Calculated properties

We ran LAK on r2SCAN geometries on an In atom (neighbours O at 2.05, 2.09, 2.13, 2.18, 2.30 and 2.36 Å; nearest metal Ga at 2.99 Å; 2.71 Å from the defect) at an O vacancy with one H 3.1 Å away (charge 0; as a hydroxyl; the missing O was bonded to 1 In and 2 Ga; the metals nearest to the vacant site are Ga at 1.5 Å, Ga at 1.5 Å, Ga at 3.0 Å, In at 3.0 Å and In at 3.4 Å) in amorphous In-Ga oxide (In:Ga = 1:5) (remark: not checked against measurements; a learned potential made the glass; the isotropic part lacks core polarization; this form is never the stable one in HSE06) and found that its isotropic hyperfine interaction with the indium-115 nucleus is 38.4 MHz, its principal value of A(¹¹⁵In) with the smallest magnitude is 36.9 MHz, its ¹¹⁵In hyperfine coupling tensor principal component (intermediate in magnitude) is 37.5 MHz and its principal ¹¹⁵In hyperfine coupling constant of greatest magnitude is 41.0 MHz.
We ran HISS on C at an interstitial site near the interface between (1-100)-oriented 4H-SiC and its SiO2 overlayer (0.6 Å into the amorphous SiO2 from interface 2, bonded to 1 C + 1 O at charge +2, bonded to 1 C + 2 Si at charge -2, Fermi level at the VBM of 4H-SiC, against graphite) (remark: one site in one model; not converged with the cell's size; not checked against measurements) and found that its defect formation energy E_f for q = -2 is 10.04 eV.
When wurtzite AlN co-doped with Sr (12.5% of cation sites) and Sn (12.5% of cation sites) (zero external stress, single Al36Sr6Sn6N48 SQS cell, concerted ferroelectric switching via layered hexagonal geometry) is calculated with HSE06 on r2SCAN+rVV10 geometries, the computed bandgap (at the transition state) is 2.54 eV.
We ran DFT-PBEsol on the band of the rock of CH3 bonded to Si (mixed with the antisymmetric Si-C stretch of CH3 bonded to Si; the lower in wavenumber of 2 such; 2 modes per cell) at the reacting site after the step O-H* + SiMe3(NMe2) → O-SiMe3* + HNMe2 on hydroxylated monoclinic ZrO2(-111) (bridging OH density 4.5 nm⁻²) (1.3 nm² surface cell) (remark: not checked against measurements; the product may have lower forms; rough, from few k-points) and found that its infrared band strength per cell, summed over the two in-plane axes is 120 km/mol.
We ran PBE0-D3(BJ) on r2SCAN+rVV10 geometries on the reaction Si-Si + CH3OH → Si-OCH3 + H-Si of one molecule with one Si-Si bond in hydrogenated a-SiC containing 42 atom % H (Si40C44H60 supercell) (one 2.39 Å site chosen for a low transition-state energy, attacked Si having 2 C and 2 Si nearest neighbours, leaving Si having 1 H, 2 C and 1 Si, at angles of 98°, 116° and 116° to the bond) (remark: barely checked against measurements; the glass is a bond-switching model; probably about 0.2 eV too low, to judge by coupled cluster on molecules) and found that its transition-state energy relative to the gas-phase molecule and pristine glass is 1.79 eV and its E_act with respect to the molecule's most favorable state next to the bond is 1.68 eV.
We ran transition-state theory with Eckart tunneling on PW6B95-D3(BJ)//ωB97X-D3(BJ) on the gas-phase ligand exchange Ru(acac)3 + BH3 → RuH(acac)2 + BH2OC(CH3)(CHC(CH3)(O)) (acac: acetylacetonate) (remark: not checked against measurements; overstated, as the saddle lies below the reactants) and found that its decadic logarithm of the reaction rate constant in cm³ per molecule per second at 100 °C in the high-pressure limit is -10.7, its decadic logarithm of the reaction rate constant in cm³ per molecule per second at 200 °C in the high-pressure limit is -11.5, its decadic logarithm of the reaction rate constant in cm³ per molecule per second at 300 °C in the high-pressure limit is -12.0 and its decadic logarithm of the reaction rate constant in cm³ per molecule per second at 400 °C in the high-pressure limit is -12.3.
We ran transition-state theory on HSE06//r2SCAN+rVV10 with r2SCAN+rVV10's prefactor on a single Ir adatom on monolayer WS2 under 3% of biaxial tension (remark: the same calculation in r2SCAN+rVV10 missed its lab check on barriers) and found that its jump rate per path along the easiest diffusion direction at 25 °C is 1.6e-05 s⁻¹, its jump rate per path along the easiest diffusion direction at 100 °C is 0.060 s⁻¹, its jump rate per path along the easiest diffusion direction at 250 °C is 700 s⁻¹ and its jump rate per path along the easiest diffusion direction at 400 °C is 130000 s⁻¹.
We ran rev-vdW-DF2 on substitutional Pd at a lattice site 2.3 Å below the stepped Mo(321) surface (remark: this method missed its lab check on pure metals) and found that its reaction energy ΔE for host + Pd(s) → Pd-substituted host + Mo(s) is 1.13 eV and its impurity segregation energy, E(this site) − E(same site type 4.0 Å deep) is 0.35 eV.
When substitutional Y on the Zn site in IGZO (R3m) (ordered structure, +1 charge state) is calculated with PBEsol (partly with r2SCAN force constants) + T-matrix (remark: not checked against measurements; the defect's scattering is probably a little low; a charged defect's resonance can depend on the cell's size; the real, disordered material conducts heat much less well), the lowest frequency of resonant phonon scattering, identified from phase shifts, sharp or broad is 5.2 THz.
We ran HSE06 ΔSCF on an O atom (bonded to 2 Al at 1.73 to 1.76 Å with an angle of 115°; 3.3 Å from the defect's centre; 4.7 Å into the amorphous Al2O3 from the other interface) at an O vacancy (charge 0; 5.2 Å into the amorphous Al2O3 from the interface) in a stack of amorphous ZrO2 film on amorphous Al2O3 (remark: atoms' shifts narrowly missed their lab check; one small model of the interface; includes this model's interface dipole) and found that its core-level shift (CLS) of O 1s from its mean binding energy inside the pristine (defect-free) amorphous ZrO2 is 0.25 eV.
When the reaction O-H* + WF6 → O-WF5* + HF (first ligand exchange) on hydroxylated bixbyite In2O3(111) surface with a bridging OH density of 3.4 nm⁻² (1.78 nm² supercell) is calculated with transition-state theory on ωB97M-V//r2SCAN+rVV10 (remark: r2SCAN+rVV10 missed its lab check on barriers; other bonds change too; the products lie above the transition state), the log10 of the rate constant in s⁻¹ from the adsorbed state at 100 °C is 0.1, the log10 of the rate constant in s⁻¹ from the adsorbed state at 200 °C is 2.8, the log10 of the rate constant in s⁻¹ from the adsorbed state at 300 °C is 4.6 and the log10 of the rate constant in s⁻¹ from the adsorbed state at 400 °C is 5.8.
When substitutional vanadium on the Al site in Ga7AlAs8 (F-43m) (alloy with ordered site occupancies) is calculated with DD-RSH-CAM, the r_min(V–As), charge state q = 0 is 2.48 angstrom, the magnitude of the V displacement from its lattice site for defect charge 0 is 0.04 angstrom, the r_min(V–As), charge state q = -1 is 2.52 angstrom and the magnitude of the V displacement from its lattice site for defect charge -1 is 0.13 angstrom.
We ran rev-vdW-DF2 on the reaction Mo(N(CH3)2)4(NH3)* → Mo(N(CH3)2)3(NH3)* + N(CH3)2* on Mo/N-terminated β-Mo2N(001) (remark: this method missed its lab check; only an estimate, as no saddle converged) and found that its forward barrier E_a,fwd, referenced to the adsorbed reactant is 0.17 eV.
We ran PBEsol on r2SCAN geometries on an extra K atom in amorphous ZrB2 (relaxed from the largest voids, mean over sites) (remark: the same calculation in r2SCAN missed its lab check; a learned potential made the glass; single hops understate the barrier to diffusion) and found that its smallest single-jump activation barrier is 3.14 eV and its E_sol(TS) of the lowest-barrier hop, ref. bulk K is 7.12 eV.
We ran rev-vdW-DF2 on HCO(ads) on Ru(0001) with an initial acetylacetonate coverage of 2.5 per nm² (1.59 nm² cell, acac: acetylacetonate) (remark: this method missed its lab check on clean surfaces; an adsorbed state may be short-lived; the clean surface's cell may differ in width) and found that its change in E_ads with respect to the pristine surface (positive = less strongly bound) is 0.03 eV.
We ran r2SCAN with semicore states on an O atom (bonded to 1 In and 2 Ga at 1.81 to 2.27 Å) in amorphous 3:2:1 indium-gallium-zinc oxide (sample 6, generated by quenching, no defect introduced) (remark: such values missed their lab check; a learned potential made the glass) and found that its NQCC C_Q for ¹⁷O is 4.67 MHz.
When a shorted metal-insulator-metal capacitor with MoSi2(110) electrodes and a wurtzite Al0.86Sc0.14N(0001) dielectric (8 cation planes thick, ordered alloy with zigzag chains of the rarer cation, tetragonal MoSi2 strained to fit the film, abrupt single-domain model) is calculated with r2SCAN+rVV10 (remark: this method missed its lab check; the electrode is strained by up to 7.5%; an electrode reconstructed; includes any change in the interface's bonding), the electron barrier change ΔΦ_n upon polarization switching (away from the electrode minus toward it) is -0.26 eV and the effective screening length is -0.009 angstrom.
When an N atom (in NO; bonded to O, and to C of the surface) of reacted NO (turned into CH3NO (with CH3 from the slab, on Si)) on amorphous SiO2 with 4.1 Si-CH3 per nm² (coverage 0.69 per nm²) is calculated with r2SCAN on r2SCAN+rVV10 geometries (remark: one small patch, and a learned potential made the glass; other products may be lower; less sure, as electrons probably drifted into a level that the hole pulls down), the Bader atomic charge q(N) in the core-hole final state, hole charge counted is -0.38 e, the spin moment on the nitrogen atom in the core-hole final state is 0.33 μ_B and the change in adsorbate Bader electron population from the ground state to the core-hole state (overestimates electron transfer) is 0.63.
We ran LAK on r2SCAN geometries on an In atom (bonded to 5 O; to 6 O without the defect; 2.76 Å from the defect) at an O vacancy (charge +2; the missing O was bonded to 4 In; nearest metals In at 2.2 Å, In at 2.4 Å, In at 2.5 Å, In at 2.8 Å and Zn at 3.3 Å) in amorphous 3:1:1 indium-gallium-zinc oxide (remark: such values missed their lab check, which had only other elements; a learned potential made the glass; includes a lasting rearrangement of the glass) and found that its C_Q (e²qQ/h) of ¹¹⁵In is 302 MHz.
We ran HSE06 on r2SCAN geometries on a Ga atom (bonded to 4 O; 2.48 Å from the defect) at an O vacancy holding one H (charge +1; as H on metal; the missing O was bonded to 3 Ga; nearest metals Ga at 1.8 Å, Ga at 2.0 Å, Ga at 2.5 Å, Ga at 3.4 Å and In at 3.6 Å) in amorphous In-Ga-Zn oxide (In:Ga:Zn = 1:4:1) (remark: such values missed their lab check; a learned potential made the glass) and found that its ⁷¹Ga quadrupole coupling C_Q (eQV_zz/h) is 23.6 MHz.
We ran HISS on a vacant Ga site next to substitutional S on the O site in beta-gallium sesquioxide (CN(Ga site) = 4 O at 1.84 Å on average, CN(O site) = 3 Ga at 1.87 Å on average, total moment 1 μ_B in the 0 charge state and 0 μ_B in the -1 charge state) (remark: the same atoms are lower as another defect; such barriers missed their lab check, and real ones can be far lower) and found that its classical electron capture barrier at charge 0 from the configuration coordinate diagram is 0.03 eV and its Marcus-theory energy barrier to electron capture, initial charge 0 is 0.04 eV.
We ran DFT (r2SCAN) on substitutional As on the O site in ζ-diniobium pentoxide (site 8f (2 × Nb, mean bond length 1.94 Å)) and found that its r_min(As–O), charge state q = +7 is 1.78 angstrom and its magnitude of the As displacement from its lattice site for defect charge +7 is 2.06 angstrom.
We ran r2SCAN+rVV10 on rescaled rev-vdW-DF2 geometries on inward phosphorus diffusion at TiSi2(111) (C54 phase, Si-terminated) (axes a < b < c, 1.5 P atoms/nm², from its most stable site up to 2.15 Å deep to that 2.15 to 4.3 Å deep) (remark: not checked against measurements; the clean surface is partly reconstructed; a host atom moved far off its site; metastable, as a structure with a displaced host atom lies over 1 eV lower; the saddle leads to a state with a displaced host atom; not the effective barrier, as the route passes a lower minimum that would trap the atom) and found that its saddle-point energy relative to the initial site, ZPE not included is 1.13 eV.
We ran hybrid DFT (HSE06) on C on O's site with added H near the interface of amorphous SiO2 on amorphous InGaZnO4 (model 2) (1.9 Å into the amorphous InGaZnO4 from interface 1) (remark: one site in one model; one charge is only metastable; the glass itself may hold the carrier; the passivant doesn't stay bonded at the defect; includes a wider rearrangement of the stack; an unsure charge correction; its depth differs with its charge; this method missed its lab check) and found that its ε(+7/+5) − E_VBM, a-InGaZnO4 is 3.23 eV and its ε(+7/-1) − E_VBM, a-InGaZnO4 is 2.85 eV.
When the F interstitial next to the vacancy in α-germanium (global-minimum configuration found for each charge state) is calculated with hybrid DFT (HSE06) (remark: the spin is unsure), the relaxation volume for q = -1, E_F at the VBM is -1.8 Å3, the relaxation volume ΔV_rel of the -1 charge state, Fermi energy at the conduction band edge is -10.0 Å3, the minimum dE_f/dε over defect orientations for biaxial tensile strain in the (001) plane, q = -1, E_F at the VBM is 7 meV/%, the maximum dE_f/dε over defect orientations for biaxial tensile strain in the (001) plane, q = -1, E_F at the VBM is 18 meV/%, the lowest slope of formation energy vs. tensile strain among defect orientations, uniaxial stress along [110], charge -1, Fermi level at the valence band maximum is -35 meV/% and the maximum strain derivative of the defect formation energy over orientations, uniaxial tension along [110], charge state -1, Fermi level at the VBM is 49 meV/%.
When an O vacancy with 2 N in place of 2 O beside it near the interface of amorphous Al2O3 on amorphous InGa3Zn2O8 (0.7 Å into the amorphous Al2O3 from interface 1) is calculated with hybrid DFT (HSE06) (remark: one site in one model; a metastable level; the glass itself may hold the carrier; the defect moves or rebonds away from this site; includes a wider rearrangement of the stack; an unsure charge correction; a broken-symmetry spin state; this method missed its lab check), the ε(+5/+4) − E_VBM, a-InGa3Zn2O8 is 0.43 eV.
When the 17 O atoms (those within 4 Å of the defect) at an O vacancy holding two H (charge 0; as two H on metals; the missing O was bonded to 4 Zn; nearest metals Zn at 1.8 Å, Zn at 2.1 Å, Zn at 2.4 Å, Zn at 2.8 Å and Ga at 3.4 Å) in amorphous In-Ga-Zn oxide (In:Ga:Zn = 1:3:6) is calculated with DFT (r2SCAN) (remark: not checked against measurements; a learned potential made the glass), the initial-state ⟨E_B(defect) − E_B(no defect)⟩ for the O 1s level of the same atoms is 0.08 eV.
We ran hybrid DFT (HSE06) on a V_N–F complex near the Al2O3/Al0.25Ga0.75N(0001) interface (distance from interface 1 1.5 Å, within Al0.25Ga0.75N, (0001) Ga-face in contact with Al2O3) (remark: one site in one model; the defect moves or rebonds away from this site; not checked against measurements) and found that its energy change upon passivation, with atoms supplied by or released as F2 molecules and the Fermi energy at the center of the Al0.25Ga0.75N bandgap (negative when exothermic) is -3.47 eV and its passivation ΔE (exothermic negative) for reaction with HF giving off 1/2 H2, Fermi level at gap center of Al0.25Ga0.75N is -0.56 eV.
When substitutional In on the Hf site in ferroelectric orthorhombic hafnium(IV) oxide (net magnetization 2 μB (q = +1), 1 μB (q = 0)) is calculated with DD-r2SCAN (remark: the same atoms are lower as another defect; from an extrapolated curve; such barriers missed their lab check, and real ones can be far lower), the hole capture barrier E_b (classical, CCD, initial charge state q = 0) is 0.02 eV and the hole capture barrier from Marcus theory (initial charge state 0) is 0.03 eV.
When HCOO on Rh(111) at an initial Cp coverage of 1.3 nm⁻² (supercell area of 1.57 nm²) is calculated with r2SCAN+rVV10//rev-vdW-DF2 (remark: the same calculation in rev-vdW-DF2 missed its lab check on clean surfaces; the slab's lower magnetic state isn't used), the formation energy relative to H2O(g), CH4(g) and H2(g) is 1.05 eV.
We ran hybrid DFT (HSE06) on a vacant O site next to substitutional Hf on the Al site in alpha-aluminum(III) oxide (charge 0, spin 1/2, about C1 symmetry, nucleus: Al with 5 O at 1.85 to 2.00 Å, 3.15 Å from the atom with the most spin) and found that its quadrupole coupling constant C_Q(²⁷Al) is 1.92 MHz, its asymmetry of the EFG tensor is 0.81, its spin density integrated over the atom's Voronoi cell is -0.023 electrons, its net s-electron spin within the atom's projector augmented-wave sphere is -0.005 electrons, its spin-up minus spin-down p occupation in the atom's PAW sphere is -0.007 electrons and its d-orbital spin population in the atom's PAW sphere is -0.002 electrons.
We ran hybrid DFT (HSE06) on a Ga dangling bond with three N back-bonds and added OH near the Si3N4 interface on the polar faces of Al0.25Ga0.75N (0.6 Å from interface 1 on the Al0.25Ga0.75N side, metal-face Al0.25Ga0.75N(0001) in contact with Si3N4) (remark: one site in one model; the site was built around H, so may be tight; a lower structure may be missing; the passivant also bonds to other atoms; its depth differs with its charge; not checked against measurements) and found that its passivation energy relative to molecular O2 and H2, E_F at Al0.25Ga0.75N mid-gap, negative when exothermic is -3.95 eV and its passivation ΔE (exothermic negative) for reaction with H2O giving off 1/2 H2, Fermi level at gap center of Al0.25Ga0.75N is -1.34 eV.